Q: What does DFT-PBE give for rhodium gallium arsenide (Rh5Ga2As) in Pbam?
A: The mean density of states in a window of roughly ±0.4 eV centred on E_F is 0.541 states/eV per atom.